Crystal & Case & Functional & Mean niobium–ligand oxygen bond length [angstrom] & ⟨r(Nb–O$_{oxo}$)⟩ [angstrom] & Nb–O(H) bond length (avg.) [angstrom] & ⟨r(Nb–OH2)⟩ [angstrom] & Number of hydrogen bonds accepted from the solute by outer-shell water molecules & Number of H-bonds accepted by the solute from the outer waters \\
\hline
[NbO(H$_3$SiO$_4$)(OH)$_3$(H$_2$O)]− in water & octahedral, singlet, ligand bound by 1 O, protonated at O ×3; ligand, in any protonation state: silicate & B3LYP-D4/C-PCM with 12 explicit outer waters & 2.064 & 1.755 & 2.000 & 2.575 & 5 & 7 \\